When gaseous BMe(PH3) (name: methyl(phosphine)boron) is calculated with ωB97M-V//ωB97X-D3(BJ) (remark: a ground state's spin is unsure; a structure keeps a stray imaginary mode), the energy change of the cation on relaxation from the neutral geometry (with rearrangement) is -0.95 eV.